Computed values

TiTaMoAl (F4̄3m) | SOGGA | volume per atom: 15.9 A^3/atom
AlAsSiS (P3m1) | rev-vdW-DF2 | volume per atom: 22.7 A^3/atom
Pb₅GeTe₆ (C2/m) | SCAN+rVV10 | volume per atom: 32.5 A^3/atom
ScHfMo₄ (F4̄3m) | TM | volume per atom: 17.9 A^3/atom
SnZrI₄Cl₂ (P1̄) | DFT (LDA) | volume per atom: 32.1 A^3/atom
Cd₆TeS₅ (Cm) | rVV10 | volume per atom: 27.2 A^3/atom
ordered Mg₀.₅Hg₀.₅Te (I4̄2d) | AM05 | volume per atom: 34.5 A^3/atom
TiGeSi₂O₈ (Immm), biaxially strained by -0.8% in the (001) plane | optB88-vdW | volume per atom: 9.0 A^3/atom
Sc3CoAu2 (P4/mmm) | SevenNet-0 (machine-learned potential) | volume per atom: 18.2 A^3/atom
CuBO₂ (I4̄2d) | DFT-PBEsol | volume per atom: 8.0 A^3/atom
ZnCd3As4O14 (C2) | hybrid DFT (HSE06) | volume per atom: 13.3 A^3/atom
YBiSe₂F₂ (Pm) | rVV10 | volume per atom: 21.2 A^3/atom
rock-salt LaO (Fm-3m) | DFT-PBEsol | volume per atom: 16.5 A^3/atom
ordered Mg₀.₅Zn₀.₅O (C2/m), uniaxial [010] strain of -2% | DFT-PBEsol | volume per atom: 9.4 A^3/atom
PdPtS₂ (I4₁22) | DFT (r2SCAN) | volume per atom: 18.8 A^3/atom
Bi₂SSe₂ (R3̄m) | DFT (LDA) | volume per atom: 26.6 A^3/atom